| compound | system | method | remark | infrared band strength per cell for out-of-plane polarisation [km/mol] |
|---|---|---|---|---|
| Si(100)-(2×1), with one NH2 and one H on each dimer, and every NH2 on the same side of the row | band of the antisymmetric N-H stretch of NH2 bonded to Si (4 modes per cell) at the reacting site before the step N-H* + MoO2Cl2 → N-MoO2Cl* + HCl, 1.2 nm² cell | r2SCAN+rVV10 | not checked against measurements; this method's intensities are noisy on Si and Ge, and weak ones by twofold or more | 2.2 |
| α-cristobalite SiO2(101) surface with 4.9 single silanol groups per nm² | band of the wag of CH2 bonded to C and Si (mixed with the rock of CH3 bonded to C; one mode per cell) at the reacting site after the step O-H* + Si(nPr)(OMe)3 → O-Si(nPr)(OMe)2* + MeOH, computational cell 1.6 nm² in area | DFT-PBEsol | not checked against measurements; the product may have lower forms | 3.7 |
| β-Si3N4(0001) with NH2 and NH coverages of 6.0 and 6.0 nm⁻² | band of the scissor of NH2 bonded to Si (5 modes per cell) at the reacting site before the step N-H* + Hf(NMe2)4 → N-Hf(NMe2)3* + HNMe2, computational cell 1.5 nm² in area | rev-vdW-DF2 | not checked against measurements | 140 |